First-principles data

Crystal & Space group & Theory & Result \\
\hline
hexagonal NiWP$_{2}$ & P6$_{3}$/mmc & DFT (PBEsol) & phonon-limited electrical resistivity at 300 K in the lowest-resistivity direction 20.06 μΩ cm; resistivity anisotropy ρ$_{max}$/ρ$_{min}$ 1.09; electron-phonon resistivity at 77 K in the Ziman approximation 3.16 μΩ cm; temperature coefficient of the phonon-limited resistivity at 300 K 0.38 % per K; Drude relaxation time at 300 K 17.0 fs; Drude plasma frequency ω$_{p}$ from PBEsol 3.67 eV \\
hexagonal SnZnCa & P6$_{3}$mc & DFT (PBEsol) & phonon-limited electrical resistivity at 300 K in the lowest-resistivity direction 21.82 μΩ cm; resistivity anisotropy ρ$_{max}$/ρ$_{min}$ 2.21; electron-phonon resistivity at 77 K in the Ziman approximation 4.73 μΩ cm; temperature coefficient of the phonon-limited resistivity at 300 K 0.354 % per K; Drude relaxation time at 300 K 37.5 fs; Drude plasma frequency ω$_{p}$ from PBEsol 2.21 eV \\
tetragonal Zn$_{2}$BaGe$_{2}$ & I4/mmm & DFT (PBEsol) & phonon-limited electrical resistivity at 300 K in the lowest-resistivity direction 35.38 μΩ cm; resistivity anisotropy ρ$_{max}$/ρ$_{min}$ 1.49; electron-phonon resistivity at 77 K in the Ziman approximation 8.17 μΩ cm; temperature coefficient of the phonon-limited resistivity at 300 K 0.346 % per K; Drude relaxation time at 300 K 10.0 fs; Drude plasma frequency ω$_{p}$ from PBEsol 3.51 eV \\
CsTi2Bi2N & P4/mmm & DFT (PBEsol) & phonon-limited electrical resistivity at 300 K in the lowest-resistivity direction 110.96 μΩ cm; resistivity anisotropy ρ$_{max}$/ρ$_{min}$ 3.95; electron-phonon resistivity at 77 K in the Ziman approximation 28.01 μΩ cm; temperature coefficient of the phonon-limited resistivity at 300 K 0.36 % per K; Drude relaxation time at 300 K 8.6 fs; Drude plasma frequency ω$_{p}$ from PBEsol 1.96 eV \\
Cu3Au-type Ir$_{3}$Nb & - & DFT (PBEsol) & phonon-limited electrical resistivity at 300 K in the lowest-resistivity direction 7.62 μΩ cm; resistivity anisotropy ρ$_{max}$/ρ$_{min}$ 1.00; resistivity of a square wire of width 8 nm at 300 K 22.3 μΩ cm \\
trigonal SrBaNa$_{3}$N & P3m1 & r2SCAN meta-GGA & phonon-limited electrical resistivity at 300 K in the lowest-resistivity direction 6.86 μΩ cm; resistivity anisotropy ρ$_{max}$/ρ$_{min}$ 22.37; r2SCAN electron-phonon resistivity at 77 K in the Ziman approximation 1.99 μΩ cm; temperature coefficient of the phonon-limited resistivity at 300 K in r2SCAN 0.352 % per K; Drude momentum relaxation time at T = 300 K calculated with r²SCAN 31.6 fs; ħω_p (r²SCAN) 3.92 eV \\
cubic CuLa$_{3}$Cl$_{3}$ & Pm$\bar{3}$m & DFT (PBEsol) & phonon-limited electrical resistivity at 300 K in the lowest-resistivity direction 122.50 μΩ cm; resistivity anisotropy ρ$_{max}$/ρ$_{min}$ 1.00; electron-phonon resistivity at 77 K in the Ziman approximation 25.83 μΩ cm; temperature coefficient of the phonon-limited resistivity at 300 K 0.34 % per K; Drude relaxation time at 300 K 6.2 fs; Drude plasma frequency ω$_{p}$ from PBEsol 2.54 eV \\
B11 CuTi & - & r2SCAN meta-GGA & phonon-limited electrical resistivity at 300 K in the lowest-resistivity direction 16.35 μΩ cm; resistivity anisotropy ρ$_{max}$/ρ$_{min}$ 1.56; r2SCAN electron-phonon resistivity at 77 K in the Ziman approximation 2.31 μΩ cm; temperature coefficient of the phonon-limited resistivity at 300 K in r2SCAN 0.38 % per K; Drude momentum relaxation time at T = 300 K calculated with r²SCAN 14.1 fs; ħω_p (r²SCAN) 4.32 eV \\
tetragonal Ru$_{2}$YP$_{2}$ & I4/mmm & DFT (PBEsol) & phonon-limited electrical resistivity at 300 K in the lowest-resistivity direction 11.18 μΩ cm; resistivity anisotropy ρ$_{max}$/ρ$_{min}$ 2.31; electron-phonon resistivity at 77 K in the Ziman approximation 2.19 μΩ cm; temperature coefficient of the phonon-limited resistivity at 300 K 0.39 % per K; Drude relaxation time at 300 K 14.5 fs; Drude plasma frequency ω$_{p}$ from PBEsol 4.33 eV \\
tetragonal BeCaSi & P4/nmm & DFT (PBEsol) & phonon-limited electrical resistivity at 300 K in the lowest-resistivity direction 42.33 μΩ cm; resistivity anisotropy ρ$_{max}$/ρ$_{min}$ 4.87; electron-phonon resistivity at 77 K in the Ziman approximation 6.27 μΩ cm; temperature coefficient of the phonon-limited resistivity at 300 K 0.40 % per K; Drude relaxation time at 300 K 19.6 fs; Drude plasma frequency ω$_{p}$ from PBEsol 2.08 eV \\
ZrBeB & P63/mmc & DFT (PBEsol) & phonon-limited electrical resistivity at 300 K in the lowest-resistivity direction 13.89 μΩ cm; resistivity anisotropy ρ$_{max}$/ρ$_{min}$ 1.12; electron-phonon resistivity at 77 K in the Ziman approximation 1.04 μΩ cm; temperature coefficient of the phonon-limited resistivity at 300 K 0.463 % per K; Drude relaxation time at 300 K 11.7 fs; Drude plasma frequency ω$_{p}$ from PBEsol 5.39 eV \\
tetragonal InCuPt$_{2}$ & P4/mmm & DFT (PBEsol) & phonon-limited electrical resistivity at 300 K in the lowest-resistivity direction 3.43 μΩ cm; resistivity anisotropy ρ$_{max}$/ρ$_{min}$ 1.27; electron-phonon resistivity at 77 K in the Ziman approximation 0.79 μΩ cm; temperature coefficient of the phonon-limited resistivity at 300 K 0.35 % per K; Drude relaxation time at 300 K 31.3 fs; Drude plasma frequency ω$_{p}$ from PBEsol 6.26 eV \\
Ti4MoRuB4 & P4/m & r2SCAN meta-GGA & phonon-limited electrical resistivity at 300 K in the lowest-resistivity direction 7.35 μΩ cm; resistivity anisotropy ρ$_{max}$/ρ$_{min}$ 3.60; r2SCAN electron-phonon resistivity at 77 K in the Ziman approximation 0.74 μΩ cm; temperature coefficient of the phonon-limited resistivity at 300 K in r2SCAN 0.457 % per K; Drude momentum relaxation time at T = 300 K calculated with r²SCAN 24.7 fs; ħω_p (r²SCAN) 3.74 eV \\
trigonal LaLiI$_{2}$ & P$\bar{3}$m1 & r2SCAN meta-GGA & phonon-limited electrical resistivity at 300 K in the lowest-resistivity direction 42.15 μΩ cm; resistivity anisotropy ρ$_{max}$/ρ$_{min}$ 17.40; r2SCAN electron-phonon resistivity at 77 K in the Ziman approximation 13.95 μΩ cm; temperature coefficient of the phonon-limited resistivity at 300 K in r2SCAN 0.34 % per K; Drude momentum relaxation time at T = 300 K calculated with r²SCAN 13.5 fs; ħω_p (r²SCAN) 2.43 eV \\
hexagonal Zn$_{5}$Ca & P6/mmm & r2SCAN meta-GGA & phonon-limited electrical resistivity at 300 K in the lowest-resistivity direction 9.42 μΩ cm \\
hexagonal Sc$_{2}$H$_{2}$S & P6$_{3}$/mmc & r2SCAN meta-GGA & phonon-limited electrical resistivity at 300 K in the lowest-resistivity direction 25.64 μΩ cm; resistivity anisotropy ρ$_{max}$/ρ$_{min}$ 1.26; r2SCAN electron-phonon resistivity at 77 K in the Ziman approximation 2.35 μΩ cm; temperature coefficient of the phonon-limited resistivity at 300 K in r2SCAN 0.415 % per K; Drude momentum relaxation time at T = 300 K calculated with r²SCAN 24.7 fs; ħω_p (r²SCAN) 2.68 eV \\
tetragonal Be$_{2}$Ir & I4/mmm & DFT (PBEsol) & phonon-limited electrical resistivity at 300 K in the lowest-resistivity direction 9.23 μΩ cm; resistivity anisotropy ρ$_{max}$/ρ$_{min}$ 1.26; electron-phonon resistivity at 77 K in the Ziman approximation 1.24 μΩ cm; temperature coefficient of the phonon-limited resistivity at 300 K 0.43 % per K; Drude relaxation time at 300 K 12.9 fs; Drude plasma frequency ω$_{p}$ from PBEsol 5.96 eV \\
tetragonal PdNaH$_{2}$ & P4/mmm & DFT (PBEsol) & phonon-limited electrical resistivity at 300 K in the lowest-resistivity direction 3.25 μΩ cm; resistivity anisotropy ρ$_{max}$/ρ$_{min}$ 3.74; resistivity of a square wire of width 8 nm at 300 K 8.3 μΩ cm \\
hexagonal InHgTi$_{4}$C$_{2}$ & P$\bar{6}$m2 & DFT (PBEsol) & phonon-limited electrical resistivity at 300 K in the lowest-resistivity direction 10.79 μΩ cm; resistivity anisotropy ρ$_{max}$/ρ$_{min}$ 6.76; electron-phonon resistivity at 77 K in the Ziman approximation 1.76 μΩ cm; temperature coefficient of the phonon-limited resistivity at 300 K 0.41 % per K; Drude relaxation time at 300 K 21.2 fs; Drude plasma frequency ω$_{p}$ from PBEsol 3.91 eV \\
tetragonal InPdNi$_{4}$P & P4/mmm & DFT (PBEsol) & phonon-limited electrical resistivity at 300 K in the lowest-resistivity direction 9.38 μΩ cm; resistivity anisotropy ρ$_{max}$/ρ$_{min}$ 1.63; electron-phonon resistivity at 77 K in the Ziman approximation 1.95 μΩ cm; temperature coefficient of the phonon-limited resistivity at 300 K 0.367 % per K; Drude relaxation time at 300 K 39.1 fs; Drude plasma frequency ω$_{p}$ from PBEsol 3.15 eV \\
theta-Ga$_{2}$Cu & - & r2SCAN meta-GGA & phonon-limited electrical resistivity at 300 K in the lowest-resistivity direction 6.56 μΩ cm \\
trigonal Zr$_{2}$BI$_{2}$ & P$\bar{3}$m1 & DFT (PBEsol) & phonon-limited electrical resistivity at 300 K in the lowest-resistivity direction 25.97 μΩ cm; resistivity anisotropy ρ$_{max}$/ρ$_{min}$ 24.68; electron-phonon resistivity at 77 K in the Ziman approximation 4.71 μΩ cm; temperature coefficient of the phonon-limited resistivity at 300 K 0.41 % per K; Drude relaxation time at 300 K 12.8 fs; Drude plasma frequency ω$_{p}$ from PBEsol 3.16 eV \\
BaNi2Ge & R-3m & r2SCAN meta-GGA & phonon-limited electrical resistivity at 300 K in the lowest-resistivity direction 13.59 μΩ cm; resistivity anisotropy ρ$_{max}$/ρ$_{min}$ 13.33; r2SCAN electron-phonon resistivity at 77 K in the Ziman approximation 3.64 μΩ cm; temperature coefficient of the phonon-limited resistivity at 300 K in r2SCAN 0.35 % per K; Drude momentum relaxation time at T = 300 K calculated with r²SCAN 10.1 fs; ħω_p (r²SCAN) 4.95 eV \\
KMg2In4 & P4/mmm & DFT (PBEsol) & phonon-limited electrical resistivity at 300 K in the lowest-resistivity direction 8.72 μΩ cm; resistivity anisotropy ρ$_{max}$/ρ$_{min}$ 32.52; electron-phonon resistivity at 77 K in the Ziman approximation 2.78 μΩ cm; temperature coefficient of the phonon-limited resistivity at 300 K 0.34 % per K; Drude relaxation time at 300 K 8.5 fs; Drude plasma frequency ω$_{p}$ from PBEsol 6.67 eV \\